DFT results

With ωB97M-V//ωB97X-D3(BJ), we obtain for gaseous RhCp(CO)⁺ (cation of: carbonyl(cyclopentadienyl)rhodium) a ground-state multiplicity of 2.

With harmonic transition-state theory on RPBE//rev-vdW-DF2, we obtain for the reaction Al(CH3CH(CH2)CH3)2(Me-amd)* → Al(CH3CH(CH2)CH3)2* + Me-amd* on Al/Co-terminated CoAl(110) (Me-amd: N,N'-dimethylacetamidinate) a base-10 logarithm of the per-site reverse rate constant in s⁻¹ at 300 °C and unit coverages of 5.3 and a log₁₀ of the surface reaction probability per collision from the gas phase at 300 °C of -15.2.

With HSE06//r²SCAN+rVV10, we obtain for the reaction O(g) → O(surface) on bare buckled-dimer Ge(100), p(2×2) cell, following oxygen adsorption to 6.3 × 10¹⁴ cm⁻² (A = 1.28 nm² per surface cell) (remark: r2SCAN+rVV10 missed its lab check on metals; a rebuilt layer, which a real surface needn't reach) an average reaction energy from zero to this coverage of -5.31 eV.

With RPBE//r²SCAN+rVV10, we obtain for the reaction NH3(g) → N(surface) + 3/2 H2(g) on N adsorbed on clean Cu(110), coverage 2.8 nm⁻² (A = 0.72 nm² per surface cell) (remark: r2SCAN+rVV10 missed its lab check) an average reaction energy from zero to this coverage of 2.13 eV.